Calculated properties

Q: What does DFT-r2SCAN give for TaSiC2 (P3m1, trigonal)?
A: The electronic DOS in a window of about ±0.4 eV centered on the Fermi energy is 0.221 states/eV per atom.

Task: estimate the DFT-PBE result for As substituting for Se in PdSe2 (Pa-3) (12.5% As).
Answer: electronic DOS in a window of about ±0.4 eV centered on the Fermi energy 0.520 states/eV per atom